First-principles data

- gaseous SeH(SH)⁻, doublet, anion of: hydrido(sulfanyl)selenium: ωB97X-D3(BJ) r(Se-H) (center to ligand) 1.463 Å, r(Se-S) 2.826 Å, angle subtended at Se by H and S 87 deg
- Cl doping on the O site in an amorphous Al2O3 capacitor stack with Mo(110) electrodes on both sides, 9.0 Å from the electrode's outer plane at interface 2, in the amorphous Al2O3, at a site bonded to 3 Al, 8.9×10¹³ per cm²: LAK (remark: one site in one model; the defect moves or rebonds away from this site) charge state adopted at the electrode's Fermi energy 1 e
- adsorbed SiCl4 on Si/Ti-terminated Ti5Si3(0001): detailed balance with unit sticking on r2SCAN+rVV10//rev-vdW-DF2 (remark: the same calculation in rev-vdW-DF2 missed its lab check on binding energies; run without spin, with rev-vdW-DF2's change with spin added; the program warned about an electronic state; some starts fell apart, so it may be short-lived) lg(k_des/s⁻¹) at T = 200 °C -7.9, lg(k_des/s⁻¹) at T = 300 °C -3.8, lg(k_des/s⁻¹) at T = 400 °C -0.9
- non-crystalline In–Ga–Zn oxide with [In]:[Ga]:[Zn] = 10:1:1, O atom (bonded to 3 In and 1 Ga at 1.95 to 2.22 Å), defect-free, quenched sample 3: r2SCAN with semicore states (remark: such values missed their lab check; a learned potential made the glass) NQCC C_Q for ¹⁷O -3.06 MHz
- β-Si3N4(0001) with 6.0 Cl and 6.0 NH per nm², recoil ejection of Cl from the surface, kick along the outward normal to the Cl atom, which has 1 Cl-Si bond to the surface and is outermost, 1.50 nm² cell at 0 K, one trajectory after a recoil of 5.867 eV: r2SCAN molecular dynamics (remark: the fragment may still share charge with the slab where its flight was stopped) backward pull on the Cl atom 10.3 fs into the trajectory 2.67 eV/Å, backward pull on the Cl atom 20.8 fs into the trajectory 2.40 eV/Å, backward pull on the Cl atom 32.8 fs into the trajectory 1.83 eV/Å, backward pull on the Cl atom 46.3 fs into the trajectory 1.24 eV/Å, backward pull on the Cl atom 64.3 fs into the trajectory 0.52 eV/Å
- hydroxylated MgO(111), with 13.1 bridging OH per nm², surface O atom (bonded to 3 Mg, and to Mg of the adsorbate; 0.1 Å above the adsorbate-free surface's top heavy atom; one of 2 alike) beside the adsorbed product of the step O-H* + O-Mg(C5H5)* → (O)2Mg* + CpH (earlier: MgCp2 binds at O-H and loses Cp as CpH), coverage 1.09 per nm²: r2SCAN on r2SCAN+rVV10 geometries (remark: the product may have lower forms) Q_Bader of O (ground state) -1.62 e, net Bader charge of the core-ionized oxygen atom, core-hole charge included -0.90 e, spread of the O 1s initial-state shifts across like atoms (highest minus lowest) 0.08 eV
- Br + Mo system (two neutral atoms in free space), lowest electronic state found, classical scattering by the repulsive part of the potential, by centre-of-mass energy: scalar-relativistic LDA (remark: not checked against measurements) MTCS at 100 eV 4.65 Å², MTCS at 300 eV 2.93 Å², MTCS at 1000 eV 1.56 Å², MTCS at 3000 eV 0.826 Å²
- dissociative attachment process e + SbFBr → F⁻ + SbBr in the gas phase: ωB97M-V//ωB97X-D3(BJ) (remark: not checked against measurements) thermochemical onset at 0 K 0.97 eV
- WCl3 adsorbed on W(110): rev-vdW-DF2 (remark: this method missed its lab check on binding energies; some starts fell apart, so it may be short-lived) harmonic Gibbs free energy of adsorption at 10 Pa and 200 °C -4.31 eV, harmonic Gibbs free energy of adsorption at 10 Pa and 300 °C -4.01 eV, harmonic Gibbs free energy of adsorption at 10 Pa and 400 °C -3.72 eV
- an adlayer of CH3CH(CH3)O on Al-terminated Al3Ti(110), 1.4 nm² cell: RPBE//rev-vdW-DF2 (remark: not checked against measurements; the surface itself rearranges) integral formation energy per adsorbate at 5.7 nm⁻² coverage, vs. CH4(g), H2O(g) and H2(g) 2.66 eV
- 3R-MoS2 (R3m), interstitial Cr: HSE06 (remark: a lower state may be missing; a less sure level; less sure for a partly filled d or f shell; this method missed its lab check) trap level Et − Ev (+1/+2) 0.34 eV, trap depth Ec − Et (+1/+2) 1.00 eV
- dissociation of cyclo[CH(SiI)CHCHCHCH]* into cyclo[CH(Si)CHCHCHCH]* and I* on Sc/Si-terminated ScSi(010) (c < a < b setting): harmonic transition-state theory on optB88-vdW//rev-vdW-DF2 (remark: the same calculation in rev-vdW-DF2 missed its lab check on barriers; the path may rise further; a lower path, on which other bonds change too, may exist; the barrier may be far too high, as the path may not begin at the reactant's lowest pose; only an estimate, as no saddle converged) lg(k_fwd/s⁻¹) at 200 °C 4.3, lg(k_fwd/s⁻¹) at 300 °C 5.6, lg(k_fwd/s⁻¹) at 400 °C 6.5